We ran a learned potential on a-Si28.6Sr7.1O64.3 and found that its ρ_mass is 2.701 g/cc, its number density is 66.207 atoms/nm³ and its average cation coordination is 4.500.

When a-Li13.3O60Ge26.7 is calculated with r2SCAN+rVV10 (remark: a learned potential made the glass), the dens. is 3.97 g/cc.

When amorphous arsenic-tellurium-selenium (22 at.% As, 66 at.% Te and 12 at.% Se) is calculated with r2SCAN+rVV10 (remark: a learned potential made the glass), the mass density ρ_m is 5.435 g/cc, the Young's modulus is 19.891 GPa, the mean coordination is 2.367, the average bond distance is 2.696 Å and the ΔE_f is 0.097 eV atom⁻¹.

When a-Al23Zr8.9Hf5.2O62.8 is calculated with r2SCAN+rVV10 (remark: a learned potential made the glass), the mass density ρ_m is 4.995 g/cc, the Young's modulus is 147.130 GPa, the average cation CN is 5.374, the average bond distance is 1.957 Å and the ΔE_f is -3.406 eV atom⁻¹.